Computed values

compound; functional; remark; ρ [g cm⁻³]
amorphous As22Se78; r2SCAN+rVV10; a learned potential made the glass; 4.29